individual Cu atom on an uncovered ZrN(100) substrate | r2SCAN+rVV10 (remark: the program warned about an electronic state) | nearest-neighbour distance to N at the saddle point for the most facile hop: 2.52 Å | height above the topmost atom of the clean surface at the saddle point of the lowest-barrier hop: 2.15 Å | net Bader charge at the saddle point of the lowest-energy hopping path: -0.55 e | magnitude of the adatom's Hirshfeld magnetic moment (spin only) at the easiest hop's transition state: 0.00 μB